BeCdZnSe3 in Imm2, -2.4% axial strain in the [010] direction; HSE06; maximum distance from Be to its first-shell neighbors 2.295 Å; avg. transverse strain εT 0.641 %